First-principles data

According to r²SCAN+SOC, the (110) surface of V5Pd [C2/m] (11.4 Å film) has a work function Φ of 3.7 eV.

According to HSE06, Mg3Ge2 [P4/mbm] has an electronic DOS in a window of about ±0.4 eV centered on the Fermi energy of 0.222 states/eV per atom.

According to optB86b-vdW, the (110) surface of NiPS [Pca21] (7.7 Å film) has a work function Φ of 5.3 eV.

According to HISS, the (101) Ti5Ru4Al surface [P4/mmm] (12.0 Å film) has an electronic DOS in a window of about ±0.2 eV centered on the Fermi energy of 0.380 states/eV per atom.

At the HSE12s level, the (11-20) surface of HgZn3STe3 [P3m1] (4.2 Å film) shows an electron affinity (EA) of 3.0 eV.

According to SCAN, neutral antisite Ga on the Te sublattice (site 4 of 4) in InGa4Te7 [Pmn2_1] (24-atom cell, from the pure elements) (remark: doubtful: it includes the strain energy of another functional's geometry) has an energy of formation of 1.0 eV.

According to PBEsol, the (11-20) NiAgF2 surface [R-3m] (5.8 Å film) has a net magnetic moment μ of 0.5 μ_B/atom.

According to mBEEF, Zr4NbC5 [R-3m] (remark: doubtful: it includes the strain energy of another functional's geometry) has a formation energy from the elements of -0.9 eV per atom.

At the r²SCAN+D4 level, the (100) zinc monoxide surface [Pbca] (8.2 Å film) shows an IP of 5.7 eV. When ZnO (P63mc) is measured, the ionisation energy is 8 eV (approximate).

According to optB88-vdW, a Bi dopant on a Te site (site 1 of 3) in a sheet of V2Te3 (16.7% Bi) (remark: doubtful) has a work function Φ of 4.6 eV.

At the TM level, a neutral Cu vacancy defect in HfCu2Al [P6_3/mmc] (32-atom cell) shows an electronic DOS in a window of about ±0.4 eV centered on the Fermi energy of 0.410 states/eV per atom.

According to PBEsol, the (11-20) La2PtPd surface [R-3m] (4.2 Å film) has a theoretical electronic band gap of 0.0 eV.